| Compound | Symmetry | Case | Functional | E_surf [J m-2] |
|---|---|---|---|---|
| (010)-oriented Ru2PAs surface | Pmc21, No. 26 | 13.0 Å film | SevenNet-l3i5 (machine-learned potential) | 1.55 |